According to LDA, the beryllium cadmium mercury telluride BeCd₂HgTe₄ (Pmm2, #25) has a m_e* of 0.07 m_0.
According to PBEsol, the barium tin titanium oxide BaSnTi₂O₆ (P4/mmm, #123) (remark: doubtful) has a m_e* of 0.60 m_0.
At the LDA level, Sb2AsClI2 (Pmc21) shows a m_e* of 0.42 m_0.
According to revPBE+SOC, KMgYN2 (P-4m2) (at 1 GPa) has a m_e* of 0.34 m_0.
At the LDA level, the indium gallium aluminum nitride InGaAl₂N₄ (P6̄m2, #187) (4 GPa) shows a m_e* of 0.19 m_0.
According to PBE, the rubidium tin sulfide Rb₄SnS₄ (P4̄3m, #215) has a m_e* of 0.42 m_0.
According to PBEsol, Fe2 O9 Se3 (P6₃/m, #176) (under uniaxial strain of -1.5% in the [0001] direction) (remark: not the ground state) has a m_e* of 1.72 m_0.
At the PBE level, a sheet of MoSeTe (+0.75% uniaxial strain in its plane, at right angles to a shortest lattice vector) shows a m_e* of 0.59 m_0.
At the PBEsol level, B1 Ga7 N8 (Pm, #6) shows a m_e* of 0.21 m_0.
At the PBE level, N8 Si3 Zr3 (Imm2, #44) shows a m_e* of 0.52 m_0.
At the PBEsol level, Cd3 Ge1 In2 O8 (Cm, #8) (remark: doubtful: the gap is so narrow that the bands may be inverted) shows a m_e* of 0.14 m_0.
At the PBE+D3(BJ) level, Ga4 S3 Se1 (P3m1, #156) (biaxially strained by +1% in the (0001) plane) shows a m_e* of 0.17 m_0.
At the r2SCAN+D3(BJ) level, Hf2 S5 Se1 Zr1 (P3m1, #156) (biaxially strained by +0.75% in the (0001) plane) shows a m_e* of 0.76 m_0.
At the PBE+D3(BJ) level, the molybdenum tungsten selenide MoWSe₄ (P3̄m1, #164) shows a m_e* of 0.53 m_0.
At the r2SCAN level, Ge1 N4 O1 Se1 Si3 (P1, #1) (biaxially strained by +1.5% in the (100) plane, cell otherwise fixed) shows a m_e* of 0.44 m_0.
According to LDA, orthorhombic perovskite SZO (Pnma, #62) (under uniaxial strain of -2% in the [010] direction) has a m_e* of 0.65 m_0.